Simulation summary

* Ba-Mg-In compound Ba₂MgIn₃ (Cm): linear response in r2SCAN electron-phonon mass enhancement parameter λ at the r2SCAN level, after any spin-orbit coupling correction 0.38
* Ba4LaO5 (I4): linear response in r2SCAN electron-phonon mass enhancement parameter λ at the r2SCAN level, after any spin-orbit coupling correction 0.33
* Sc5AsSe5 (C2/m): linear response in r2SCAN electron-phonon mass enhancement parameter λ at the r2SCAN level, after any spin-orbit coupling correction 0.24
* La-Mg-Rh compound LaMg₃Rh (P2₁/m): linear response in r2SCAN electron-phonon mass enhancement parameter λ at the r2SCAN level, after any spin-orbit coupling correction 0.39
* PrMg2Rh (Cmcm): linear response in r2SCAN electron-phonon mass enhancement parameter λ at the r2SCAN level, after any spin-orbit coupling correction 0.53
* ordered TiGe₁.₅Si₀.₅ (Amm2), spin-orbit: if heavy: linear response in r2SCAN electron-phonon mass enhancement parameter λ at the r2SCAN level, after any spin-orbit coupling correction 0.19
* La-Pd-Zn compound La₆Pd₁₃Zn₄ (Im3̄m): linear response in r2SCAN electron-phonon mass enhancement parameter λ at the r2SCAN level, after any spin-orbit coupling correction 0.25
* niobium gallium silicide NbGaSi (Cmcm): linear response in r2SCAN electron-phonon mass enhancement parameter λ at the r2SCAN level, after any spin-orbit coupling correction 0.18
* Zr-Ti-Ga compound ZrTi₂Ga₄ (I4/mmm): linear response in r2SCAN electron-phonon mass enhancement parameter λ at the r2SCAN level, after any spin-orbit coupling correction 0.45
* La-Pd compound La₃Pd₄ (R3̄): linear response in r2SCAN electron-phonon mass enhancement parameter λ at the r2SCAN level, after any spin-orbit coupling correction 0.50
* scandium aluminum germanide ScAl₂Ge (I4/mmm): linear response in r2SCAN electron-phonon mass enhancement parameter λ at the r2SCAN level, after any spin-orbit coupling correction 0.30